Task: estimate the LDA result for PtTaF6 (space group C2/m) (remark: doubtful: it includes the strain energy of another functional's geometry).
Answer: formation energy -2.4 eV per atom

Q: What does SCAN+rVV10 give for Pt7AuSn (space group Imm2)?
A: The formation energy is -0.1 eV per atom.

Q: What does PBEsol give for SrHg5P4 (space group P-3m1)?
A: The formation energy is -0.1 eV per atom.

Q: What does r2SCAN+rVV10 give for Hg3Cd2S5 (space group R3m)?
A: The formation energy is -0.4 eV per atom.

Task: estimate the MS1 result for MgCdSn2O6 (space group R3).
Answer: formation energy -1.8 eV per atom

Task: estimate the PBEsol result for BaSr3O3 (space group Imm2).
Answer: formation energy -2.2 eV per atom

Task: estimate the MACE-MPA-0 (machine-learned potential) result for Rh6PdPt (space group Cmmm).
Answer: formation energy 0.0 eV per atom

Q: What does revTPSS give for Ti3MoAl2 (space group P-3m1) (remark: doubtful: it includes the strain energy of another functional's geometry)?
A: The formation energy is -0.4 eV per atom.

Task: estimate the r2SCAN+D3(BJ) result for AlGaS2Se (space group Cmc21).
Answer: formation energy -1.0 eV per atom

Q: What does PET-MAD-S 1.6 (machine-learned potential) give for In2PAs (space group P4/mmm)?
A: The formation energy is -0.1 eV per atom.

Q: What does HSE06 give for InGaB2P4 (space group P1)?
A: The formation energy is -0.1 eV per atom.

Task: estimate the r2SCAN result for Y2HfN2S2 (space group I4/mmm) (remark: doubtful: it includes the strain energy of another functional's geometry).
Answer: formation energy -2.1 eV per atom